Computed values

[DFT (r2SCAN)] EuNiAl4 (space group Pmma, no. 51): mass density = 4.97 g/cm³, energy relative to competing phases = 9 meV atom⁻¹, cohesive energy Ec = 4.02 eV per atom, Fermi-level density of states = 0.26 per eV per atom
[DFT (r2SCAN)] NaSiBO4 (space group I-4, no. 82): mass density = 2.78 g/cm³
[r2SCAN+rVV10] Tl3TaS4 (space group I-43m, no. 217): mass density = 6.84 g/cm³, energy relative to competing phases = -34 meV atom⁻¹, cohesive energy Ec = 4.25 eV per atom
[DFT (r2SCAN)] RbFe2S3 (space group Cmcm, no. 63): mass density = 3.36 g/cm³, energy relative to competing phases = -41 meV atom⁻¹, cohesive energy Ec = 4.09 eV per atom